First-principles data

crystal; symmetry; case; method; remark; CBM effective mass [m0]
SrSnTi2O6; R3; at 4 GPa; TM; doubtful; 3.55
Pb2CdSeO6; Fm-3m; -; DFT-r2SCAN; -; 0.34